First-principles data

Mn₃FeAg₂Al₆ (I4mm)
functional: PET-OMat-S (machine-learned potential)
E_form: -0.23 eV atom⁻¹

KTe (dipotassium ditelluride) (Pbam), on the lattice of RbTe
functional: HISS+SOC
theoretical minimum direct energy gap: 1.735 eV

ordered TiSi₀.₇₅Ge₀.₂₅Se (I4̄2m)
functional: r²SCAN
mean atomic volume: 16.8 Å³/atom

Ti₂WAl₃ (R3̄m)
functional: PBEsol
elastic stiffness constant C33: 294.6 GPa
elastic stiffness constant C44: 109.7 GPa
direction-averaged ωp: 3.375 eV
free-carrier plasma energy in the ab plane: 2.759 eV
bare c-axis plasma frequency ωp,c: 4.354 eV
directionally averaged resistivity–mean free path product: 13.48 10⁻¹⁶ Ω m²

W2Mo2S7Se (P3m1), -1.5% biaxial strain in the (0001) plane
functional: PBEsol+DMFT
long-time d-shell moment in the paramagnet (maximum over sites): 0.050 μB
maximum instantaneous local moment of a d shell: 1.731 μB

ordered Cd₀.₂₅Hg₀.₂₅Zn₀.₅S (R3m), -4.5% uniaxial strain along [11-20]
functional: PBEsol
mean atomic volume: 21.6 Å³/atom

Bi₂STeBr₂ (P3m1)
functional: r2SCAN+D3(BJ)
mean atomic volume: 32.6 Å³/atom

ordered In₀.₅Ga₀.₅As₀.₅Sb₀.₅ (Pmn2₁)
functional: r2SCAN+rVV10+SOC
remark: doubtful: so small a gap may close between the k-points
theoretical energy band gap: 0.05 eV